Q: What does r²SCAN+rVV10 give for the (01-18) surface of Ca3SnSe4 (R-3m)?
A: The ionisation energy I at the semilocal level is 4.14 eV and the χ (semilocal DFT) is 2.33 eV.

Q: What does r²SCAN+rVV10 give for CdAlSbTe(11-20) surface (R3m, No. 160) (against: CdTe)?
A: The ionisation energy I at the semilocal level is 5.19 eV and the χ (semilocal DFT) is 3.69 eV.

Task: estimate the r²SCAN+rVV10 result for BiAuMo2O8(11-1) surface (C2/m, No. 12).
Answer: ionisation energy I at the semilocal level 7.32 eV and χ (semilocal DFT) 5.28 eV

Task: estimate the r²SCAN+rVV10 result for Ca2Pt3O8(11-20) surface (R-3m, No. 166).
Answer: ionisation energy I at the semilocal level 5.37 eV and χ (semilocal DFT) 3.95 eV

Task: estimate the r²SCAN+rVV10 result for AuIrSe4(11-1) surface (P2/m, No. 10).
Answer: ionisation energy I at the semilocal level 5.46 eV and χ (semilocal DFT) 5.28 eV

Task: estimate the r²SCAN+rVV10 result for CZGeS(010) surface (Pc, No. 7) (atoms: as cut).
Answer: ionisation energy I at the semilocal level 4.73 eV and χ (semilocal DFT) 3.59 eV

Task: estimate the r²SCAN+rVV10 result for Bi4GeTe7(0001) surface (P-3m1, No. 164).
Answer: ionisation energy I at the semilocal level 5.11 eV and χ (semilocal DFT) 4.31 eV

Q: What does r²SCAN+rVV10 give for the (010) surface of Nd2S3 (Pnma) (against: water) (remark: 4f levels left out)?
A: The ionisation energy I at the semilocal level is 5.38 eV, the χ (semilocal DFT) is 4.46 eV, the height of the semi-local DFT conduction band edge above the water reduction level at pH 7 is -0.43 eV, the semilocal DFT driving force for water oxidation at pH 7 is 0.12 eV and the limiting driving force for water splitting at pH 7 (semilocal DFT) is -0.43 eV.

Q: What does r²SCAN+rVV10 give for Ag2SnSeS2(100) surface (Cmc2_1, No. 36) (atoms: as cut)?
A: The ionisation energy I at the semilocal level is 5.10 eV and the χ (semilocal DFT) is 4.58 eV.

Q: What does r²SCAN+rVV10 give for AgIn3As2Te2(101) surface (C2, No. 5)?
A: The ionisation energy I at the semilocal level is 4.98 eV and the χ (semilocal DFT) is 4.65 eV.

Q: What does r²SCAN+rVV10 give for AgGaSeS(010) surface (Cc, No. 9) (atoms: as cut)?
A: The ionisation energy I at the semilocal level is 5.35 eV and the χ (semilocal DFT) is 4.14 eV.

Task: estimate the r2SCAN meta-GGA result for ordered Ba0.5Sr0.5TiO3(211) surface (Fm-3m, No. 225) (remark: the crystal distorts in a learned potential).
Answer: ionisation energy I at the semilocal level 6.25 eV and χ (semilocal DFT) 4.05 eV